Calculated properties

Q: What does r2SCAN+rVV10 give for rhombohedral MgSi2P2Cl2 (R-3m)?
A: The formation energy is -1.04 eV/atom.